Calculated properties

OsWTi5B6 in C2/m by r²SCAN -> net magnetic moment 0.00 μB per atom
NaB7C2 in P4/mmm by r2SCAN+rVV10 -> net magnetic moment 0.00 μB per atom
Al3Hf6Sc2Y in P4/mmm by r²SCAN -> net magnetic moment 0.00 μB per atom
HfTi2W in Fm-3m by r²SCAN -> net magnetic moment 0.47 μB per atom
Ta6NaC6F2 in P-4m2 by r²SCAN -> net magnetic moment 0.00 μB per atom
CoRe2Ta3Si2B in P-62m by r²SCAN (remark: the magnetic order is undecided) -> net magnetic moment 0.00 μB per atom
NiTa3B5 in P-62m by r²SCAN -> net magnetic moment 0.00 μB per atom
CuSc3O in Pm-3m by r²SCAN -> net magnetic moment 0.00 μB per atom
Ta6CN2 in P-31c by r2SCAN+rVV10 -> net magnetic moment 0.00 μB per atom
Ni6TiSi in Fm-3m by r²SCAN -> net magnetic moment 0.00 μB per atom
Sc6CN2 in P-31m by r²SCAN -> net magnetic moment 0.00 μB per atom
W2Ni3P in R-3m by r²SCAN (remark: the magnetic order is undecided) -> net magnetic moment 0.24 μB per atom